DFT results

crystal & system & method & remark & shortest bond length Si-O [Å] & longest bond length Si-O [Å] & bond length Si-C [Å] & height above the adsorbate-free surface's top heavy atom [Å] \\
\hline
amorphous SiO2 with 4.1 OH per nm² & Si atom (in a molecule with no bond to the surface; bonded to 3 O and C) of intact adsorbed (3-aminopropyl)triethoxysilane, coverage 0.69 per nm² & r²SCAN+rVV10 & one small patch, and a learned potential made the glass; the surface is metastable, as it has a lower form & 1.62 & 1.67 & 1.85 & 1.3 \\